According to SevenNet-l3i5 (machine-learned potential), Ge3 Ni2 (space group P3̄m1, #164) has a c11 of 121.9 GPa, a c12 of 107.2 GPa, a c13 of 101.6 GPa, a c33 of 133.2 GPa and a c44 of 8.33 GPa.

At the PET-OMat-S (machine-learned potential) level, Fe2 Ni1 (space group I4/mmm, #139) shows a c11 of 318.0 GPa, a c12 of 49.05 GPa, a c13 of 132.1 GPa, a c33 of 310.0 GPa and a c44 of 76.61 GPa.

According to DFT (PBEsol), Mn2 Ni1 Zn1 (space group P4/mmm, #123) has a c11 of 174.7 GPa, a c12 of 138.6 GPa, a c13 of 125.6 GPa, a c33 of 134.9 GPa, a c44 of 115.0 GPa and a Poisson's ratio νH in the Hill approximation of 0.327.

According to SevenNet-0 (machine-learned potential), Ag1 Co1 Si4 (space group R3̄m, #166) (remark: doubtful: it relaxed to a cell whose proportions differ from the given one's by over 8%) has a c11 of 126.3 GPa, a c12 of 96.57 GPa, a c13 of 63.59 GPa, a c33 of 84.29 GPa and a c44 of -7.42 GPa.

At the DFT (PBEsol) level, Cu4 O1 S1 (space group P4̄3m, #215) (remark: doubtful) shows a c11 of 82.72 GPa and a c12 of 74.56 GPa.

According to SevenNet-l3i5 (machine-learned potential), C1 Cr1 Mo1 N1 (space group P3m1, #156) has a c11 of 598.8 GPa, a c12 of 344.0 GPa, a c13 of 377.9 GPa, a c33 of 927.9 GPa and a c44 of -56.29 GPa.

At the MACE-MPA-0 (machine-learned potential) level, Mg3 O8 P2 (space group R3̄m, #166) (remark: doubtful: the cell is unstable against strain in DFT) shows a c11 of 218.9 GPa, a c12 of 86.66 GPa, a c13 of 81.17 GPa, a c33 of 332.1 GPa and a c44 of -74.86 GPa.

At the MACE-MPA-0 (machine-learned potential) level, As1 Cd1 Hg1 I1 (space group R3m, #160) (remark: doubtful: the cell is unstable against strain in DFT) shows a c11 of 34.89 GPa, a c12 of 22.06 GPa, a c13 of 3.50 GPa, a c33 of 22.24 GPa and a c44 of -18.83 GPa.

At the PET-OMat-S+D3(BJ) (machine-learned potential) level, As1 Na3 S4 (space group P4̄2₁c, #114) shows a c11 of 48.04 GPa, a c12 of 7.04 GPa, a c13 of 9.49 GPa, a c33 of 39.95 GPa, a c44 of -14.70 GPa and a highest Gamma-point phonon wavenumber of the calculated cell of 412.0 1/cm.

At the MACE-MPA-0 (machine-learned potential) level, CoAgAs4 (space group R-3m) shows a c11 of 117.7 GPa, a c12 of 82.76 GPa, a c13 of 76.38 GPa, a c33 of 119.8 GPa and a c44 of 2.28 GPa.

According to DFT (PBEsol), Rb2SnI6 (space group Fm-3m) (remark: doubtful) has a c11 of 12.26 GPa, a c12 of 12.17 GPa, a c44 of 7.64 GPa, a G_VRH of 2.52 GPa, a Hill-averaged Young's modulus of 7.09 GPa and a Poisson's ratio νH in the Hill approximation of 0.404.

At the CHGNet 0.3.0 (machine-learned potential) level, Mg1 Mo1 O6 Pb2 (space group I4/m, #87) shows a c11 of 149.7 GPa, a c12 of 74.31 GPa, a c13 of 87.52 GPa, a c33 of 155.1 GPa, a c44 of -3.67 GPa and a highest Gamma-point phonon wavenumber of the calculated cell of 718.6 1/cm.

At the SevenNet-l3i5 (machine-learned potential) level, Ge3 S1 Se1 Te1 (space group P3m1, #156) (remark: doubtful: it relaxed to a cell whose proportions differ from the given one's by over 8%) shows a c11 of 72.99 GPa, a c12 of 27.94 GPa, a c13 of 18.82 GPa, a c33 of 18.69 GPa and a c44 of 0.74 GPa.

At the MACE-MPA-0 (machine-learned potential) level, Li1 Na1 Nb1 S6 Ta1 (space group R3, #146) shows a c11 of 60.74 GPa, a c12 of 37.20 GPa, a c13 of 28.17 GPa, a c33 of 71.94 GPa, a c44 of -10.01 GPa and a highest Gamma-point phonon wavenumber of the calculated cell of 438.7 1/cm.

At the DFT-LDA level, Cl1 Cs3 O1 (space group P6₃/mmc, #194) shows a c11 of 42.09 GPa, a c12 of 17.14 GPa, a c13 of 10.23 GPa, a c33 of 36.90 GPa, a c44 of -5.62 GPa and a highest Gamma-point phonon wavenumber of the calculated cell of 368.0 1/cm.

According to MACE-MPA-0 (machine-learned potential), S (space group Pm3̄m, #221) has a c11 of 78.07 GPa, a c12 of 108.0 GPa and a c44 of 19.98 GPa.

According to SevenNet-l3i5 (machine-learned potential), Ir1 O4 Ti1 (space group I4̄m2, #119) has a c11 of 143.4 GPa, a c12 of 328.1 GPa, a c13 of 119.0 GPa, a c33 of 191.5 GPa and a c44 of 25.52 GPa.

According to MACE-MPA-0 (machine-learned potential), Fe1 Mg1 O2 (space group R3̄m, #166) has a c11 of 241.1 GPa, a c12 of 122.2 GPa, a c13 of 80.63 GPa, a c33 of 279.6 GPa and a c44 of -21.01 GPa.

At the SevenNet-0 (machine-learned potential) level, K1 Li1 O6 Ta2 (space group R3, #146) shows a c11 of 99.23 GPa, a c12 of 77.78 GPa, a c13 of 38.85 GPa, a c33 of 200.9 GPa, a c44 of -462.2 GPa and a highest Gamma-point phonon wavenumber of the calculated cell of 921.1 1/cm.

According to DFT (PBEsol), Ag2 Al1 F5 (space group P4/mmm, #123) (remark: doubtful: the cell is unstable against strain in DFT) has a c11 of 77.59 GPa, a c12 of 8.52 GPa, a c13 of 33.05 GPa, a c33 of 159.1 GPa and a c44 of -10.36 GPa.

At the DFT (PBE) level, Al1 O3 Y1 (space group R3̄c, #167) (remark: doubtful: the cell is unstable against strain in DFT) shows a c11 of 96.99 GPa, a c12 of 416.7 GPa, a c13 of 84.04 GPa, a c33 of 346.9 GPa and a c44 of 110.0 GPa.

According to DFT (PBE), bcc Ag has a c11 of 84.63 GPa, a c12 of 93.40 GPa and a c44 of 54.41 GPa.

At the MACE-MPA-0 (machine-learned potential) level, La1 O6 P1 Pb2 (space group Fm3̄m, #225) (remark: doubtful: the cell is unstable against strain in DFT) shows a c11 of 212.6 GPa, a c12 of 93.80 GPa and a c44 of -66.99 GPa.

At the PET-OMat-S (machine-learned potential) level, C2 Ge2 Si1 Sn3 (space group P3m1, #156) shows a c11 of 111.3 GPa, a c12 of 49.24 GPa, a c13 of 10.41 GPa, a c33 of 48.33 GPa, a c44 of -5.67 GPa and a highest Gamma-point phonon wavenumber of the calculated cell of 713.9 1/cm.